Simulation summary

hexagonal FeGa2Al6 (P-62m) / DFT (LDA) / net moment 0.04 μB per atom
LiCa4P3N6 (Im-3m) / SevenNet-0 (machine-learned potential) / bulk modulus 67 GPa
cubic HfRuTe (F-43m) / WC / shear modulus (Hill average) 60.98 GPa / Young's modulus (Hill average) 161.4 GPa / elastic constant C11 241.6 GPa / elastic constant C12 107.1 GPa / elastic constant C44 57.14 GPa
rhombohedral CdZn4Se5 (R3m) / Stillinger-Weber (force field) (remark: without LO-TO splitting) / top optical phonon 331 cm⁻¹
tetragonal Cu2InAlS4 (I-42m) / PBEsol+U / volume 19.4 Å³ per atom
tetragonal MoPdZn2 (P4/mmm) / OFR2 / volume 14.1 Å³ per atom
BaSr2Ca3 (P4/mmm) / hybrid DFT (HSE06) (remark: doubtful: it includes the strain energy of another functional's geometry) / energy of formation 0.06 eV per atom
orthorhombic SrAg2AlGe (Imm2) / DFT (r2SCAN) / volume 21.7 Å³ per atom
rhombohedral Sr3Ca3SnS8 (R-3m) / DFT (r2SCAN) / static permittivity 10.2
monoclinic Y3LuGa2B2 (Cm) / DFT (r2SCAN) / density of states within about 0.4 eV of the Fermi level 0.584 states/eV per atom / highest zone-centre vibration of the computed cell 426.7 cm⁻¹
tetragonal SiS2 (I-42d) / TASK / calculated band gap 4.29 eV
cubic CaLaCuGa (F-43m) / hybrid DFT (HSE06) / energy of formation -0.36 eV per atom